Calculated properties

crystal, space group, functional, me* (DOS) [mₑ], effective density of states at the conduction band edge at 300 K [per cm³], E_CB2 − E_CB1 [eV], effective mass of holes [mₑ], density of states effective mass of holes [mₑ], effective density of states in the valence band at 300 K [per cm³]
trigonal Na2CoAgH6, "P-3m1, no. 164", r2SCAN, 1.3, 3.9e+19, 1.33, 14, 34, 4.9e+21